## CuMg3AlTe5 [P2_1], Ni_Cu center
the study of a defect (r²SCAN+rVV10, against HSE06's band edges) results
defect formation energy at mid-gap under the most favorable growth conditions: 0.86 eV

## ordered CuIn0.5Ga0.5O2 [P-3m1], N_O center
the study of a defect (r²SCAN, against HSE06's band edges, with one trapped carrier's self-interaction removed) results
defect formation energy at mid-gap under the most favorable growth conditions: 3.16 eV

## FeSi16C15 [Cm], Mn_Fe center
the study of a defect (r²SCAN, against HSE06's band edges) results
defect formation energy at mid-gap under the most favorable growth conditions: 0.31 eV

## GeS2 [I-4], P on S's site
the study of a defect (r²SCAN+rVV10, against HSE06's band edges, with one trapped carrier's self-interaction removed) results
defect formation energy at mid-gap under the most favorable growth conditions: 1.07 eV